[HSE06+SOC] Cu4SiP8 (space group #88), holes: Seebeck coefficient at room temperature and a carrier concentration of 1e+18 cm⁻³ = 615 uV/K, Seebeck coefficient at room temperature and a carrier concentration of 1e+19 cm⁻³ = 417 uV/K, Seebeck coefficient at room temperature and a carrier concentration of 1e+20 cm⁻³ = 224 uV/K, Seebeck coefficient at room temperature and a carrier concentration of 1e+21 cm⁻³ = 66 uV/K
[HSE06+SOC] K2Mg(H2P2O7)2·2H2O (space group #2), electrons as charge carriers: Seebeck coefficient at room temperature and a carrier concentration of 1e+18 cm⁻³ = -410 uV/K, Seebeck coefficient at room temperature and a carrier concentration of 1e+19 cm⁻³ = -219 uV/K, Seebeck coefficient at room temperature and a carrier concentration of 1e+20 cm⁻³ = -72 uV/K
[HSE06+SOC] Ruddlesden-Popper Ba2ZrO4, electrons as charge carriers: Seebeck coefficient at room temperature and a carrier concentration of 1e+18 cm⁻³ = -516 uV/K, Seebeck coefficient at room temperature and a carrier concentration of 1e+19 cm⁻³ = -318 uV/K, Seebeck coefficient at room temperature and a carrier concentration of 1e+20 cm⁻³ = -127 uV/K, Seebeck coefficient at room temperature and a carrier concentration of 1e+21 cm⁻³ = -20 uV/K
[HSE06+SOC] AgCO2 (space group P21/c), holes: Seebeck coefficient at room temperature and a carrier concentration of 1e+18 cm⁻³ = 777 uV/K, Seebeck coefficient at room temperature and a carrier concentration of 1e+19 cm⁻³ = 579 uV/K, Seebeck coefficient at room temperature and a carrier concentration of 1e+20 cm⁻³ = 382 uV/K, Seebeck coefficient at room temperature and a carrier concentration of 1e+21 cm⁻³ = 190 uV/K
[HSE06+SOC] CaMg2SbAs (space group P3m1), holes: Seebeck coefficient at room temperature and a carrier concentration of 1e+18 cm⁻³ = 399 uV/K, Seebeck coefficient at room temperature and a carrier concentration of 1e+19 cm⁻³ = 219 uV/K, Seebeck coefficient at room temperature and a carrier concentration of 1e+20 cm⁻³ = 93 uV/K, Seebeck coefficient at room temperature and a carrier concentration of 1e+21 cm⁻³ = 25 uV/K
[r2SCAN+SOC] Y2Ge2O7 (yttrium pyrogermanate) (space group #96), holes (remark: The holes are so heavy that they may hop rather than move in bands, which the calculation assumes): Seebeck coefficient at room temperature and a carrier concentration of 1e+18 cm⁻³ = 783 uV/K, Seebeck coefficient at room temperature and a carrier concentration of 1e+19 cm⁻³ = 585 uV/K, Seebeck coefficient at room temperature and a carrier concentration of 1e+20 cm⁻³ = 387 uV/K, Seebeck coefficient at room temperature and a carrier concentration of 1e+21 cm⁻³ = 194 uV/K
[r2SCAN+SOC] Ba3Zn2As4 (space group #12), electrons as charge carriers (remark: The undoped crystal's own electrons and holes change the coefficient by 10 μV/K or more up to 10²⁰ per cm³ at 300 K, up to 10²⁰ at 600 K and up to 10²⁰ at 900 K, and the second set's often at heavier doping and lower temperature too. Those values hang on the overlap, and on giving electrons and holes the same relaxation time. r2SCAN can close a real gap. HSE06 gives these bands no gap): Seebeck coefficient at room temperature and a carrier concentration of 1e+18 cm⁻³ = -9 uV/K, Seebeck coefficient at room temperature and a carrier concentration of 1e+19 cm⁻³ = -13 uV/K, Seebeck coefficient at room temperature and a carrier concentration of 1e+20 cm⁻³ = -39 uV/K, Seebeck coefficient at room temperature and a carrier concentration of 1e+21 cm⁻³ = -12 uV/K
[r2SCAN+SOC] calcite-type InBO3 (space group R-3c), holes: Seebeck coefficient at room temperature and a carrier concentration of 1e+18 cm⁻³ = 737 uV/K, Seebeck coefficient at room temperature and a carrier concentration of 1e+19 cm⁻³ = 539 uV/K, Seebeck coefficient at room temperature and a carrier concentration of 1e+20 cm⁻³ = 343 uV/K, Seebeck coefficient at room temperature and a carrier concentration of 1e+21 cm⁻³ = 161 uV/K
[HSE06+SOC] KCu3Te2 (space group C2/m), holes: Seebeck coefficient at room temperature and a carrier concentration of 1e+18 cm⁻³ = 512 uV/K, Seebeck coefficient at room temperature and a carrier concentration of 1e+19 cm⁻³ = 316 uV/K, Seebeck coefficient at room temperature and a carrier concentration of 1e+20 cm⁻³ = 132 uV/K, Seebeck coefficient at room temperature and a carrier concentration of 1e+21 cm⁻³ = 21 uV/K
[HSE06+SOC] SrHgO2 (space group #166), holes: Seebeck coefficient at room temperature and a carrier concentration of 1e+18 cm⁻³ = 578 uV/K, Seebeck coefficient at room temperature and a carrier concentration of 1e+19 cm⁻³ = 382 uV/K, Seebeck coefficient at room temperature and a carrier concentration of 1e+20 cm⁻³ = 206 uV/K, Seebeck coefficient at room temperature and a carrier concentration of 1e+21 cm⁻³ = 107 uV/K
[r2SCAN+SOC] Ca5Si2N6 (space group #15), holes: Seebeck coefficient at room temperature and a carrier concentration of 1e+18 cm⁻³ = 564 uV/K, Seebeck coefficient at room temperature and a carrier concentration of 1e+19 cm⁻³ = 366 uV/K, Seebeck coefficient at room temperature and a carrier concentration of 1e+20 cm⁻³ = 177 uV/K, Seebeck coefficient at room temperature and a carrier concentration of 1e+21 cm⁻³ = 52 uV/K
[HSE06+SOC] Ag2GeO3 (space group P212121), holes: Seebeck coefficient at room temperature and a carrier concentration of 1e+18 cm⁻³ = 604 uV/K, Seebeck coefficient at room temperature and a carrier concentration of 1e+19 cm⁻³ = 406 uV/K, Seebeck coefficient at room temperature and a carrier concentration of 1e+20 cm⁻³ = 212 uV/K, Seebeck coefficient at room temperature and a carrier concentration of 1e+21 cm⁻³ = 53 uV/K
[HSE06+SOC] YSeF (yttrium fluoroselenide) (space group #11), holes: Seebeck coefficient at room temperature and a carrier concentration of 1e+18 cm⁻³ = 456 uV/K, Seebeck coefficient at room temperature and a carrier concentration of 1e+19 cm⁻³ = 263 uV/K, Seebeck coefficient at room temperature and a carrier concentration of 1e+20 cm⁻³ = 99 uV/K, Seebeck coefficient at room temperature and a carrier concentration of 1e+21 cm⁻³ = 24 uV/K
[HSE06+SOC] Sn2SiF8 (space group #12), holes: Seebeck coefficient at room temperature and a carrier concentration of 1e+18 cm⁻³ = 733 uV/K, Seebeck coefficient at room temperature and a carrier concentration of 1e+19 cm⁻³ = 534 uV/K, Seebeck coefficient at room temperature and a carrier concentration of 1e+20 cm⁻³ = 336 uV/K, Seebeck coefficient at room temperature and a carrier concentration of 1e+21 cm⁻³ = 142 uV/K
[HSE06+SOC] LaIr4B4 (space group #86), holes: Seebeck coefficient at room temperature and a carrier concentration of 1e+18 cm⁻³ = 5 uV/K, Seebeck coefficient at room temperature and a carrier concentration of 1e+19 cm⁻³ = 5 uV/K, Seebeck coefficient at room temperature and a carrier concentration of 1e+20 cm⁻³ = 4 uV/K, Seebeck coefficient at room temperature and a carrier concentration of 1e+21 cm⁻³ = -5 uV/K
[HSE06+SOC] InAsTe3 (space group #11), electrons as charge carriers: Seebeck coefficient at room temperature and a carrier concentration of 1e+18 cm⁻³ = -94 uV/K, Seebeck coefficient at room temperature and a carrier concentration of 1e+19 cm⁻³ = -126 uV/K, Seebeck coefficient at room temperature and a carrier concentration of 1e+20 cm⁻³ = -56 uV/K